Computed values

F at the Σ3 (112)[1-10] symmetric tilt grain boundary in fcc Ir (1.38 solute atoms per nm²) was studied in DFT-PBEsol (remark: the same calculation in r2SCAN missed its lab check), where its segregation energy from its most stable site in bulk Ir (negative if bound) (most stable site) equals -1.34 eV.